Calculated properties

When monoclinic Mn$_{3}$CrO$_{8}$ (space group #10) is calculated with r2SCAN+U, the largest site-resolved magnetic moment is 2.59 μ_B, the μ$_{0M}$ is 0.52 T and the E(lowest non-FM order) − E(FM) is -17 meV per magnetic atom.

We ran r2SCAN+rVV10 on triclinic BaNbO$_{2}$(OH)$_{3}$ (space group #1) and found that its volume is 10.8 Å³ per atom.

We ran GGA-PBE on orthorhombic BaZn (space group #63) and found that its ρ is 4.73 g/cm3, its energy relative to the most stable decomposition products is -3 meV atom⁻¹, its cohesive energy is 1.67 eV atom⁻¹ and its density of states at the Fermi energy is 0.86 per eV per atom.

We ran r²SCAN on orthorhombic LaYS$_{3}$ (space group #63) and found that its reaction energy for loss of solid sulfur is 2.29 eV per S atom and its relative mass loss Δm/m$_{0}$ for the first S removal step is 2.5 %.

We ran r2SCAN+rVV10 on monoclinic ReO$_{3}$Cl (space group #14) and found that its ρ is 5.02 g/cm3, its energy relative to the most stable decomposition products is -1 meV atom⁻¹ and its cohesive energy is 5.03 eV atom⁻¹.

We ran GGA-PBE on orthorhombic GdNiZn (space group #62) and found that its largest site-resolved magnetic moment is 6.96 μ_B, its μ$_{0M}$ is 0.00 T, its magnitude of the spin polarization at the Fermi level is 0.0 % and its E(lowest non-FM order) − E(FM) is -5 meV per magnetic atom.

We ran HSEsol on CsTlWO4 (space group Pnma) and found that its theoretical minimum direct band gap is 4.93 eV, its theoretical fundamental gap including spin–orbit effects is 4.54 eV, its ρ is 6.00 g/cm3 and its energy relative to the most stable decomposition products is 3 meV atom⁻¹.

We ran an optimally tuned hybrid with spin-orbit coupling on rhombohedral RbSc(SO$_{4}$)$_{2}$ (space group #148) and found that its theoretical VBM–CBM gap is 9.31 eV.